Ca2MgAg3 (P-3m1), Ta_{Ca} center (site 2 of 3), 1 in 12 | r²SCAN | a-axis lattice constant: 5.014 Å | lattice parameter c: 12.29 Å | average nearest-neighbor distance at the 8-coordinate dopant site: 2.792 Å | relative change in volume per atom: -2.191 %